Simulation summary

ThIrAl (No. 189) was studied in HSE, where its average DOS within approximately ±0.2 eV of the Fermi level equals 0.423 states/eV per atom.
Li2CuAgO4 (Pmm2) was studied in OFR2, where its average DOS within approximately ±0.4 eV of the Fermi level equals 0.408 states/eV per atom.